Simulation summary

Compound, Symmetry, System, Theory, Remark, Result, observed
Ba₃Ti₂O₇, Imm2, -1% (010) biaxial strain, r²SCAN, -, longest distance from Ba to its first shell of neighbours 2.866 Å; strain normal to the (010) plane 0.771 %, -
Cu₂FeAlO₄, P312, -, PBEsol, doubtful: the cell isn't fully relaxed, energy of formation -1.54 eV/atom, -
Cu₂CdGeTe₄, I-4, -, HSEsol, -, calculated band gap 0.41 eV, -
KNaSr2Cl6, R3, -, LC-ωPBE, -, calculated band gap 12.03 eV, -
carbon dioxide (CO₂), P4₂/mnm, at 1.5 gigapascals, r²SCAN0, -, calculated smallest direct gap 10.26 eV, -
Na2MnTeO6, R3, no spin, r²SCAN, -, lattice constant a 5.114 Å; lattice constant c 15.72 Å; density 4.540 g/cm³; mean distance to the nearest neighbour 1.976 Å, -
Ti₆Co₅Cu, Immm, -, MACE-MPA-0 (machine-learned potential), -, bulk modulus 156 GPa, -
CaNiF6, R-3, -, PBEsol, doubtful, mean electron mass 4.52 m_e, -
Ti₂N₂S, Cmc2₁, under uniaxial strain of +1% in the [001] direction, r²SCAN, -, lattice constant a 11.39 Å; lattice constant b 5.917 Å; lattice constant c 5.385 Å; density 2.852 g/cm³; mean distance to the nearest neighbour 1.974 Å; shortest distance from Ti to its first shell of neighbours 1.896 Å, -
TaF₃Br, C2/m, -, rVV10, doubtful, hole mass (harmonic mean over directions) 2.650 m_e, -
ordered Hg₀.₆Zn₀.₄S, R3m, +2% biaxial (11-20) strain at constant perpendicular cell length, Stillinger-Weber (force field), -, "energy relative to the unstrained cell 9.692 meV/atom; mean in-plane stress, positive in tension 3.171 GPa", -
RbCdInCl6, P312, -, AM05, -, calculated smallest direct gap 3.660 eV, -
Sr₄PbS₅, I4/m, -, HSE06, -, energy of formation -1.96 eV/atom, -
argutite (germania), -, under uniaxial strain of +1% in the [100] direction, GW (G0W0@PBE), -, calculated band gap 3.60 eV, "unstrained GeO2 (rutile, P42/mnm): band gap 4.68 eV"
LiOsF₆, R-3, -, WC, -, largest spin moment on one atom 1.960 μB, -
tetragonal mercury(II) oxide, -, -, r²SCAN, -, density of states within about 0.2 eV of the Fermi level 0.347 states/eV per atom; mean Fermi velocity 3.016 10⁵ m/s, -
SrCa₄MgSe₆, C2/m, -, r²SCAN, -, energy of formation -2.16 eV/atom, -
CS14, R-3m, -, mBEEF, -, mean electron mass 0.67 m_e, -
Zr2Nb3CrN6, P3m1, -, LDA, -, net moment 0.15 μB/atom, -
K7Ag5Sb4O16, P2, -, PBEsol, -, volume 15.3 Å³/atom, -
niobium pentafluoride (NbF₅), P4/n, at 3 gigapascals, DD-r²SCANH, -, calculated smallest direct gap 9.740 eV, -
Pt₂Zn₄GaSi, P-6, -, TM, doubtful: it includes the strain energy of another functional's geometry, energy relative to the P-6m2 order -17.06 meV/atom, -
FePtPdNi, I-4m2, -, PBEsol, -, density of states within about 0.2 eV of the Fermi level 0.984 states/eV per atom; mean Fermi velocity 2.789 10⁵ m/s; spin polarisation near the Fermi level -47.37 %; largest spin moment on one atom 3.030 μB; magnetocrystalline anisotropy (positive for an easy axis) 0.333 meV/atom; magnetocrystalline anisotropy per volume (positive for an easy axis) 4.106 MJ/m³, -
B₅N₂PAs₂, R3m, -, r²SCAN, -, calculated band gap 0.33 eV, -